Calculated properties

formula	case	method	remark	Zn 1s BE shift (initial state only) vs. mean Zn BE of the defect-free film [eV]	Zn 1s binding energy shift in the initial-state approximation, relative to the same atom without the defect [eV]
a-InGaZnO4 (cooling rate 270 K/ps)	Zn atom (bonded to 4 O; 2.46 Å from the defect) at an O vacancy (charge +2; the missing O was bonded to 1 In, 1 Ga and 2 Zn; nearest metals In at 2.2 Å, Ga at 2.4 Å, Zn at 2.4 Å, Zn at 2.5 Å and In at 3.6 Å)	DFT (r2SCAN)	not checked against measurements; a learned potential made the glass; without the cell's charged background, about 0.2 eV higher per unit of positive charge; with the core hole its sign may differ	0.67	0.63
amorphous oxide with a metal composition of In:Ga:Zn = 1:2:1	Zn atom (neighbours O at 1.94, 2.01 and 2.04 Å; H at 1.67 Å; nearest metal Ga at 2.85 Å; 1.67 Å from the defect) at interstitial H (charge -1; as H on metal; nearest metals Zn at 1.7 Å, Ga at 1.9 Å, Ga at 2.5 Å, Ga at 2.8 Å and Zn at 3.1 Å)	DFT (r2SCAN)	not checked against measurements; a learned potential made the glass; usually not the lowest form at this charge; includes a lasting rearrangement of the glass; without the cell's charged background, about 0.2 eV higher per unit of positive charge; with the core hole its sign may differ	0.55	0.10
indium zinc oxide (amorphous, 1 In per 3 Zn)	Zn atom (bonded to 4 O; 2.81 Å from the defect) at interstitial H (charge -1; as a hydroxyl; nearest metals Zn at 2.4 Å, In at 2.5 Å, Zn at 2.6 Å, In at 2.6 Å and Zn at 2.8 Å)	DFT (r2SCAN)	not checked against measurements; a learned potential made the glass; metals trap two of the electrons, and in HSE06 such forms are almost never as stable as charge +1; includes a lasting rearrangement of the glass; without the cell's charged background, about 0.2 eV higher per unit of positive charge; with the core hole its sign may differ	-0.31	-0.38
amorphous oxide with a metal composition of In:Ga:Zn = 1:3:6	Zn atom (bonded to 5 O; to 4 O without the defect; 3.43 Å from the defect) at an O vacancy holding one H (charge -1; as H on metal; the missing O was bonded to 2 Ga and 2 Zn; nearest metals Ga at 1.3 Å, Zn at 1.8 Å, Zn at 2.0 Å, Zn at 3.1 Å and Ga at 3.6 Å)	DFT (r2SCAN)	not checked against measurements; a learned potential made the glass; metals trap two of the electrons, and in HSE06 such forms are almost never as stable as charge +1; includes a lasting rearrangement of the glass; without the cell's charged background, about 0.2 eV higher per unit of positive charge; with the core hole its sign may differ	0.01	-0.30
amorphous oxide with a metal composition of In:Ga:Zn = 1:1:2	Zn atom (neighbours O at 2.02, 2.04, 2.04 and 2.13 Å; H at 1.67 Å; nearest metal Zn at 2.82 Å; 1.66 Å from the defect) at interstitial H (charge -1; as H on metal; nearest metals Zn at 1.7 Å, In at 1.9 Å, Zn at 2.3 Å, Zn at 2.9 Å and Ga at 3.1 Å)	DFT (r2SCAN)	not checked against measurements; a learned potential made the glass; usually not the lowest form at this charge; includes a lasting rearrangement of the glass; without the cell's charged background, about 0.2 eV higher per unit of positive charge; with the core hole its sign may differ	0.30	0.08
amorphous In-Ga-Zn oxide (In:Ga:Zn = 5:1:3)	Zn atom (bonded to 4 O; 3.73 Å from the defect) at an O vacancy holding two H (charge +2; as one H on metal and a hydroxyl; the missing O was bonded to 3 In and 1 Zn; nearest metals In at 2.0 Å, In at 2.5 Å, In at 2.6 Å, Zn at 2.6 Å and In at 3.6 Å)	DFT (r2SCAN)	not checked against measurements; a learned potential made the glass; without the cell's charged background, about 0.2 eV higher per unit of positive charge; with the core hole its sign may differ	-0.07	0.11
amorphous oxide with a metal composition of In:Ga:Zn = 1:1:4	Zn atom (bonded to 4 O; 3.61 Å from the defect) at interstitial H (charge -1; as H on metal; nearest metals Zn at 1.7 Å, In at 2.0 Å, Zn at 2.4 Å, Zn at 3.1 Å and Ga at 3.3 Å)	DFT (r2SCAN)	not checked against measurements; a learned potential made the glass; usually not the lowest form at this charge; without the cell's charged background, about 0.2 eV higher per unit of positive charge; with the core hole its sign may differ	0.29	0.03
amorphous In-Ga-Zn oxide (In:Ga:Zn = 3:1:2)	Zn atom (bonded to 4 O; 3.67 Å from the defect) at interstitial H (charge +1; as a hydroxyl; nearest metals Zn at 2.2 Å, Ga at 2.5 Å, Ga at 2.8 Å, Zn at 2.8 Å and In at 3.0 Å)	DFT (r2SCAN)	not checked against measurements; a learned potential made the glass; without the cell's charged background, about 0.2 eV higher per unit of positive charge; with the core hole its sign may differ	-0.14	-0.16
amorphous In-Ga-Zn oxide (In:Ga:Zn = 1:3:2)	Zn atom (bonded to 4 O; 2.58 Å from the defect) at an O vacancy holding one H (charge +1; as H on metal; the missing O was bonded to 1 In, 1 Ga and 2 Zn; nearest metals Ga at 1.8 Å, Zn at 1.9 Å, In at 2.4 Å, Zn at 2.6 Å and Ga at 3.6 Å)	DFT (r2SCAN)	not checked against measurements; a learned potential made the glass; without the cell's charged background, about 0.2 eV higher per unit of positive charge; with the core hole its sign may differ	0.44	0.00
amorphous oxide with a metal composition of In:Ga:Zn = 4:2:3	Zn atom (bonded to 4 O; 2.77 Å from the defect) at an O vacancy holding two H (charge +2; as one H on metal and a hydroxyl; the missing O was bonded to 3 In; nearest metals In at 2.1 Å, In at 2.5 Å, Zn at 2.8 Å, In at 2.9 Å and Zn at 3.4 Å)	DFT (r2SCAN)	not checked against measurements; a learned potential made the glass; without the cell's charged background, about 0.2 eV higher per unit of positive charge; with the core hole its sign may differ	0.34	0.08
amorphous oxide with a metal composition of In:Ga:Zn = 5:1:6	Zn atom (bonded to 4 O; 2.76 Å from the defect) at an O vacancy holding one H (charge +1; as H on metal; the missing O was bonded to 1 In, 1 Ga and 2 Zn; nearest metals Ga at 1.8 Å, Zn at 2.0 Å, In at 2.1 Å, Zn at 2.7 Å and Zn at 3.0 Å)	DFT (r2SCAN)	not checked against measurements; a learned potential made the glass; without the cell's charged background, about 0.2 eV higher per unit of positive charge; with the core hole its sign may differ	0.18	0.04
gallium zinc oxide (amorphous, 1 Ga per 2 Zn)	Zn atom (bonded to 4 O; 2.50 Å from the defect) at interstitial H (charge +1; as a hydroxyl; nearest metals Ga at 2.4 Å, Zn at 2.5 Å, Zn at 2.5 Å, Zn at 2.6 Å and Zn at 2.8 Å)	DFT (r2SCAN)	not checked against measurements; a learned potential made the glass; includes a lasting rearrangement of the glass; without the cell's charged background, about 0.2 eV higher per unit of positive charge; with the core hole its sign may differ	-0.11	0.40
indium zinc oxide (amorphous, 1 In per 5 Zn)	Zn atom (neighbours O at 1.95, 1.99 and 2.01 Å; H at 1.63 Å; nearest metal Zn at 2.81 Å; 1.63 Å from the defect) at an O vacancy holding one H (charge -1; as H on metal; the missing O was bonded to 4 Zn; nearest metals Zn at 1.8 Å, Zn at 1.9 Å, Zn at 2.2 Å, Zn at 2.8 Å and Zn at 3.4 Å)	DFT (r2SCAN)	not checked against measurements; a learned potential made the glass; it may ionize in a larger cell; metals trap two of the electrons, and in HSE06 such forms are almost never as stable as charge +1; without the cell's charged background, about 0.2 eV higher per unit of positive charge; with the core hole its sign may differ	0.36	0.29
amorphous In-Zn oxide (In:Zn = 1:1)	Zn atom (bonded to 4 O; 3.13 Å from the defect) at an O vacancy (charge +2; the missing O was bonded to 2 In and 1 Zn; nearest metals In at 2.1 Å, Zn at 2.2 Å, In at 2.3 Å, Zn at 2.9 Å and In at 2.9 Å)	DFT (r2SCAN)	not checked against measurements; a learned potential made the glass; without the cell's charged background, about 0.2 eV higher per unit of positive charge; with the core hole its sign may differ	0.32	0.14
gallium zinc oxide (amorphous, 1 Ga per 5 Zn)	Zn atom (bonded to 4 O; 2.66 Å from the defect) at interstitial H (charge +1; as a hydroxyl; nearest metals Zn at 2.6 Å, Zn at 2.7 Å, Zn at 2.8 Å, Zn at 3.0 Å and Zn at 3.0 Å)	DFT (r2SCAN)	not checked against measurements; a learned potential made the glass; includes a lasting rearrangement of the glass; without the cell's charged background, about 0.2 eV higher per unit of positive charge; with the core hole its sign may differ	-0.55	0.05